Crystal & Space group & System & Method & Remark & Calculated band gap [eV] \\
\hline
tetragonal AlNi$_2$Pd & P4/mmm, No. 123 & at 2.5 GPa & HSE12 & doubtful: the cell isn't fully relaxed & 0.00 \\